First-principles data

crystal, space group, case, theory, remark, result
Ti2Pt3, "C2/m, no. 12", -, r2SCAN+D3(BJ), -, density of electronic states g(E) within roughly 0.2 eV on either side of the Fermi level 0.802 states/eV per atom; direction-averaged Drude plasma frequency 3.172 eV; direction-averaged resistivity scaling figure of merit (ρ_0λ) 13.76 10⁻¹⁶ Ω m²
A15 Nb3Rh, -, +2% biaxial strain in the (111) plane, MS1, -, density of electronic states g(E) within roughly 0.2 eV on either side of the Fermi level 0.697 states/eV per atom; strain energy per atom 11.30 meV per atom; mean in-plane stress σ_∥ (positive = tensile) 5.483 GPa
InCu2Sb, "Pmmm, no. 47", -, DFT-LDA, -, density of electronic states g(E) within roughly 0.2 eV on either side of the Fermi level 0.371 states/eV per atom; Fermi-surface average of v_F 10.39 10⁵ m/s
La2ZrInO, "P4/mmm, no. 123", -, mBEEF, -, density of electronic states g(E) within roughly 0.2 eV on either side of the Fermi level 0.940 states/eV per atom
TiPtCu4, F-43m, -, HSE12, -, density of electronic states g(E) within roughly 0.2 eV on either side of the Fermi level 0.220 states/eV per atom
TaN, "Pm-3m, no. 221", on the lattice of WN, optPBE-vdW, -, density of electronic states g(E) within roughly 0.2 eV on either side of the Fermi level 0.705 states/eV per atom
SrCaPtCu, "F-43m, no. 216", -, GGA-PBEsol, -, density of electronic states g(E) within roughly 0.2 eV on either side of the Fermi level 0.525 states/eV per atom; Fermi-surface average of v_F 5.990 10⁵ m/s; Hill-averaged shear modulus G_H 22.60 GPa; isotropic Young's modulus in the Voigt–Reuss–Hill (VRH) scheme 59.42 GPa; stiffness matrix element C11 81.36 GPa; stiffness matrix element C12 39.48 GPa
Mg2PtSi, "P63/mmc, no. 194", -, r²SCAN, -, density of electronic states g(E) within roughly 0.2 eV on either side of the Fermi level 0.225 states/eV per atom
Mg4Cu2SnGe, "P-6m2, no. 187", -, optB88-vdW, -, density of electronic states g(E) within roughly 0.2 eV on either side of the Fermi level 0.351 states/eV per atom
In3Bi2, "P-3m1, no. 164", on the lattice of In3Sb2, GGA-PBEsol, -, density of electronic states g(E) within roughly 0.2 eV on either side of the Fermi level 0.378 states/eV per atom
NbVRe2, "Fm-3m, no. 225", -, GGA-PBEsol, -, density of electronic states g(E) within roughly 0.2 eV on either side of the Fermi level 0.402 states/eV per atom; Fermi-surface average of v_F 3.896 10⁵ m/s; Hill-averaged shear modulus G_H 142.1 GPa; isotropic Young's modulus in the Voigt–Reuss–Hill (VRH) scheme 366.7 GPa; stiffness matrix element C11 521.8 GPa; stiffness matrix element C12 175.7 GPa
Ni5Pb, R32, on the lattice of Pd5Pb, PBEsol+SOC, -, density of electronic states g(E) within roughly 0.2 eV on either side of the Fermi level 1.830 states/eV per atom; largest atomic spin magnetic moment 0.500 Bohr magnetons; maximum on-site orbital magnetic moment (absolute value) 0.067 Bohr magnetons
SrEuIr4Ge4, "Cmmm, no. 65", -, r²SCAN, -, density of electronic states g(E) within roughly 0.2 eV on either side of the Fermi level 0.455 states/eV per atom; spin polarisation of the electronic states near the Fermi level 47.28 %; Hill-averaged shear modulus G_H 76.82 GPa; isotropic Young's modulus in the Voigt–Reuss–Hill (VRH) scheme 188.3 GPa; largest atomic spin magnetic moment 6.815 Bohr magnetons; ν_VRH 0.226
InZnAs2, "P2/m, no. 10", -, r2SCAN+SOC, -, density of electronic states g(E) within roughly 0.2 eV on either side of the Fermi level 0.376 states/eV per atom; Fermi-surface average of v_F 8.018 10⁵ m/s
CoPdSn2, "P-3m1, no. 164", -, r²SCAN, -, density of electronic states g(E) within roughly 0.2 eV on either side of the Fermi level 0.536 states/eV per atom; Fermi-surface average of v_F 6.493 10⁵ m/s; direction-averaged Drude plasma frequency 6.135 eV; ω_p (basal plane) 6.969 eV; ω_p ∥ c 3.975 eV; direction-averaged resistivity scaling figure of merit (ρ_0λ) 9.459 10⁻¹⁶ Ω m²
CoNi5, P4/mmm, +1.6% uniaxial strain along [110], HSE03, doubtful: the cell isn't fully relaxed, density of electronic states g(E) within roughly 0.2 eV on either side of the Fermi level 0.388 states/eV per atom; spin polarisation of the electronic states near the Fermi level -46.40 %; largest atomic spin magnetic moment 2.168 Bohr magnetons; strain energy per atom 3.783 meV per atom; uniaxial stress (tension positive) -1.816 GPa
Y2Ni2Te, "P-6m2, no. 187", "+2% biaxial strain in the (0001) plane, other dimensions held", AM05, -, density of electronic states g(E) within roughly 0.2 eV on either side of the Fermi level 1.196 states/eV per atom
SrCaCo4Ge4, "Cmmm, no. 65", -, HSEsol, -, density of electronic states g(E) within roughly 0.2 eV on either side of the Fermi level 0.217 states/eV per atom
MgCu4In, "F-43m, no. 216", -, DFT-LDA, -, density of electronic states g(E) within roughly 0.2 eV on either side of the Fermi level 0.448 states/eV per atom
Nb6Mo, "C2/m, no. 12", -, HSE, -, density of electronic states g(E) within roughly 0.2 eV on either side of the Fermi level 1.001 states/eV per atom
GeSn5C2, "R3m, no. 160", -, HSE, -, density of electronic states g(E) within roughly 0.2 eV on either side of the Fermi level 0.223 states/eV per atom
Y3Ir2CuAl3, "P-62m, no. 189", -, TM, -, density of electronic states g(E) within roughly 0.2 eV on either side of the Fermi level 0.536 states/eV per atom
beta-Sn, -, +0.5% uniaxial strain along [100], WC, -, density of electronic states g(E) within roughly 0.2 eV on either side of the Fermi level 0.485 states/eV per atom; Fermi-surface average of v_F 12.46 10⁵ m/s
Ta2Ni, "I4/mmm, no. 139", -, HSE, -, density of electronic states g(E) within roughly 0.2 eV on either side of the Fermi level 0.852 states/eV per atom; Fermi-surface average of v_F 4.226 10⁵ m/s
A15 Nb3Ge, -, +3% uniaxial strain along [001], HISS+SOC, -, density of electronic states g(E) within roughly 0.2 eV on either side of the Fermi level 0.728 states/eV per atom
Sc2HfCu, "P4/mmm, no. 123", "+1% uniaxial strain along [001], other dimensions held", r²SCAN, -, density of electronic states g(E) within roughly 0.2 eV on either side of the Fermi level 1.028 states/eV per atom; Fermi-surface average of v_F 2.821 10⁵ m/s; strain energy per atom 0.786 meV per atom; uniaxial stress (tension positive) 1.301 GPa
Nb2Fe3Co, "R-3m, no. 166", -, r²SCAN, -, density of electronic states g(E) within roughly 0.2 eV on either side of the Fermi level 0.893 states/eV per atom; spin polarisation of the electronic states near the Fermi level 20.94 %; largest atomic spin magnetic moment 2.639 Bohr magnetons
La2NiCuGe2, "P-6m2, no. 187", -, r²SCAN, -, density of electronic states g(E) within roughly 0.2 eV on either side of the Fermi level 0.558 states/eV per atom; direction-averaged Drude plasma frequency 3.018 eV; ω_p (basal plane) 3.651 eV; ω_p ∥ c 0.821 eV; direction-averaged resistivity scaling figure of merit (ρ_0λ) 26.97 10⁻¹⁶ Ω m²; product of resistivity and electron mean free path in the ab plane 18.51 10⁻¹⁶ Ω m²
BaAuZn2Ga, "I4mm, no. 107", -, vdW-DF3-opt1, -, density of electronic states g(E) within roughly 0.2 eV on either side of the Fermi level 0.552 states/eV per atom
B4N2PAs, "R3m, no. 160", +0.8% uniaxial strain along [11-20], AM05, -, density of electronic states g(E) within roughly 0.2 eV on either side of the Fermi level 0.026 states/eV per atom
MgAgSe2O6, "C2/m, no. 12", +2.4% uniaxial strain along [100], SCAN, -, density of electronic states g(E) within roughly 0.2 eV on either side of the Fermi level 0.230 states/eV per atom
B2 PdAl, Pm-3m, -, DFT-LDA, -, density of electronic states g(E) within roughly 0.2 eV on either side of the Fermi level 0.311 states/eV per atom; Fermi-surface average of v_F 9.972 10⁵ m/s